Q: What does HSE06 give for TiZn2 (P-3m1)?
A: The enthalpy of formation is -0.1 eV atom⁻¹.

Q: What does PBEsol+D3 give for Al2SeS (R3m)?
A: The enthalpy of formation is -0.8 eV atom⁻¹.